Q: What does r2SCAN give for Ba3InIr2O9 [P63/mmc]?
A: The bare plasma frequency ωpl is 0.51 eV, the √⟨v_F²⟩ is 0.85 ×10⁵ m/s, the ρ0λ product is 173 ×10⁻¹⁶ Ω m², the minimum plasma frequency is 0.36 eV, the plasma frequency along the direction where it is highest is 0.56 eV and the resistivity–mean free path product along the best axis is 137 ×10⁻¹⁶ Ω m².